Computed values

formula & space group & system & method & remark & result \\
\hline
CGe5Si5Sn & Pm, monoclinic & - & DFT (r2SCAN) & - & electronic DOS in a window of about ±0.4 eV centered on the Fermi energy 0.086 states/eV per atom \\
Co7Mo3Ti3 & R3m, rhombohedral & - & DFT (LDA) & - & electronic DOS in a window of about ±0.4 eV centered on the Fermi energy 1.310 states/eV per atom \\
orthorhombic NiSiTi & Pnma, orthorhombic & (001)-plane biaxial strain: -1.5% & WC & - & electronic DOS in a window of about ±0.4 eV centered on the Fermi energy 0.510 states/eV per atom \\
C2Si2SnV & P3m1, trigonal & - & rev-vdW-DF2 & - & electronic DOS in a window of about ±0.4 eV centered on the Fermi energy 0.520 states/eV per atom; spin polarization near the Fermi level 25.49 %; largest atomic spin magnetic moment 1.203 μB \\
C2NbTa & C2/m, monoclinic & - & LAK & - & electronic DOS in a window of about ±0.4 eV centered on the Fermi energy 0.326 states/eV per atom \\
BiGaSe2Te & P3m1, trigonal & - & DFT (LDA) & - & electronic DOS in a window of about ±0.4 eV centered on the Fermi energy 0.238 states/eV per atom \\
PdSe2 (palladium diselenide) & Pa-3, cubic & (110)-plane biaxial strain: +0.75% & TPSS & - & electronic DOS in a window of about ±0.4 eV centered on the Fermi energy 0.587 states/eV per atom \\
TiTaNbN3 & C2 & - & DFT-PBEsol & - & electronic DOS in a window of about ±0.4 eV centered on the Fermi energy 0.421 states/eV per atom \\
MoN7Ti4V2 & R3m, rhombohedral & - & rVV10 & - & electronic DOS in a window of about ±0.4 eV centered on the Fermi energy 0.554 states/eV per atom \\
Cu2FeSe4Ti & I-42m, tetragonal & - & DFT-PBEsol & - & electronic DOS in a window of about ±0.4 eV centered on the Fermi energy 0.557 states/eV per atom; largest atomic spin magnetic moment 2.936 μB \\
MoReS2Se2 & Pm & +2.4% biaxial strain in the (001) plane & DFT-PBE & - & electronic DOS in a window of about ±0.4 eV centered on the Fermi energy 0.219 states/eV per atom \\
GeNi8Si7 & Pm, monoclinic & uniaxial ε_[100] = +4.5%, ε⊥ = 0 & DFT-PBEsol & - & electronic DOS in a window of about ±0.4 eV centered on the Fermi energy 0.287 states/eV per atom; σ_uniaxial (tensile > 0) 11.41 GPa \\
CMnNb & Pnc2, orthorhombic & uniaxial ε_[001] = +3.6%, ε⊥ = 0 & DFT (r2SCAN) & - & electronic DOS in a window of about ±0.4 eV centered on the Fermi energy 0.466 states/eV per atom; spin polarization near the Fermi level 2.05 %; largest atomic spin magnetic moment 2.594 μB \\
MoS2Se2Ta & P3m1, trigonal & (0001)-plane biaxial strain: +3% & optB88-vdW & doubtful: the average over energy may be far from the value at the Fermi level itself, and can even change the other way & electronic DOS in a window of about ±0.4 eV centered on the Fermi energy 0.382 states/eV per atom \\
C14 Laves phase MgZn2 & - & - & RPBE & doubtful & electronic DOS in a window of about ±0.4 eV centered on the Fermi energy 0.266 states/eV per atom \\
rock-salt cadmium(II) oxide & - & - & vdW-DF-C09 & doubtful & electronic DOS in a window of about ±0.4 eV centered on the Fermi energy 0.045 states/eV per atom \\